Calculated properties

## AuB (I4/mmm), on the lattice of PtB
r2SCAN results
minimum optical phonon frequency ω_min at the Γ point (imaginary modes negative): 47.26 cm⁻¹

## ZrY2LaO (P4/mmm, no. 123)
PBEsol results
V/N: 23 Å³ per atom

## GaMn3 (Fm-3m, no. 225)
r2SCAN-L results
V/N: 12 Å³ per atom

## YLaMg (I4mm, no. 107), +1.12% shear deformation between [110] and [001]
r2SCAN results
minimum optical phonon frequency ω_min at the Γ point (imaginary modes negative): 47.76 cm⁻¹

## rhombohedral perovskite potassium niobate, ε_biax = +0.5% in the (10-10) plane
v2-sregTM results
calculated band gap Eg: 2.4 eV

## RhIr5Si4 (C2/m, no. 12)
r2SCAN+SOC results
remark: doubtful: it includes the strain energy of another functional's geometry
formation enthalpy: -0.7 eV/atom

## ordered YSc0.5In0.5N2 (Cmmm, no. 65), -3% [010] uniaxial strain
HSE06 results
calculated band gap Eg: 1.8 eV

## ScSr2SbO6 (C2/m, no. 12)
PBEsol results
minimum optical phonon frequency ω_min at the Γ point (imaginary modes negative): 63.45 cm⁻¹
mean high-frequency relative permittivity: 4.256
mean long-wavelength refractive index: 2.063

## NaAg2AlCl6 (R3)
evGW0@r2SCAN results
calculated band gap Eg: 5.4 eV

## Ti3STe5 (P3m1, no. 156)
vdW-DF results
near-Fermi-level density of states (DOS, window half-width ≈ 0.2 eV): 0.482 states/eV per atom

## ordered Mg0.2Zn0.8S (I-4, no. 82)
mTASK results
harmonic mean of the directional hole effective masses: 0.524 m_e

## GaRbC2O6 (R-3, no. 148)
SevenNet-0 (machine-learned potential) results
remark: without LO-TO splitting
highest-frequency Γ mode without LO–TO splitting: 1347 cm⁻¹